Calculated properties

Q: What does r2SCAN+rVV10 give for the etch step (*Ge)(*Si)(*SiH)Ge(OH) + H2O(g) + H2O(g) → (*Ge)(*SiH)Ge(OH)2 + *SiH + H2O(g) (H2O breaking the Ge-Si back bond, with a second H2O as the proton's relay) on Si0.5Ge0.5(100)-(2×1), with one H on each dimer atom (at the Ge that starts bonded to O at 1.81, Si at 2.40, Si at 2.48 and Ge at 2.45 Å, whose 2.40 Å bond breaks, 1.22 nm² cell) (remark: one random arrangement of the alloy)?
A: The length of the new germanium–oxygen bond in the reaction product is 1.79 Å and the length of the new silicon–hydrogen bond in the reaction product is 1.48 Å.